DFT results

compound, case, functional, remark, result
(2×1)-reconstructed Si(100) carrying one H on every dimer atom and 2.5 adsorbed HF/nm², 1.18 nm² supercell, HSE06//r2SCAN+rVV10, "a rebuilt layer, which a real surface needn't reach; r2SCAN+rVV10 missed its lab check on level shifts", highest occupied state of the slab relative to the vacuum level -5.82 eV; E_LUMO − E_vac of the slab -3.81 eV
"OH-terminated α-quartz SiO2(0001) (geminal silanols, 9.7 OH/nm²)", "etch step (*O)SiF3 + COF2(g) → *OCOF + SiF4(g) (COF2 breaking the last Si-O back bond; once the site has reacted with 1 HF), cell area 1.44 nm²", r2SCAN+rVV10, -, highest occupied orbital energy of the initial slab on the absolute vacuum scale -8.18 eV; E_LUMO − E_vac of the slab before reaction -1.92 eV; change in the slab's outward dipole per simulation cell on going from the unreacted surface to the saddle point -0.30 e Å
amorphous Si3N4 with 4.3 × 10¹⁴ F/cm² and 4.3 × 10¹⁴ NH/cm², "etch step (*N)3SiF + COF2(g) → (*N)2SiF2 + *N(COF) (COF2 breaking the Si-N back bond), 1.16 nm² slab cell, reaction at the Si with starting bonds of 1.58 Å to F and 1.73, 1.77 and 1.80 Å to N, of which the 1.77 Å one is cleaved", r2SCAN+rVV10, "one patch of a glass that a learned potential made; one site of one small amorphous model; the surface is metastable, as it has a lower form", highest occupied orbital energy of the initial slab on the absolute vacuum scale -6.24 eV; E_LUMO − E_vac of the slab before reaction -2.20 eV; change in the slab's outward dipole per simulation cell on going from the unreacted surface to the saddle point -0.15 e Å; Hirshfeld (stockholder) charge of the reacting nitrogen atom in the activated complex -0.22 e
"hydroxylated anatase TiO2(001) with a terminal OH coverage of 4.7 per nm², in which 3.1 OH per nm² have been replaced by Br", 1.28 nm² supercell, HSE06//r2SCAN+rVV10, -, highest occupied state of the slab relative to the vacuum level -7.94 eV; E_LUMO − E_vac of the slab -5.36 eV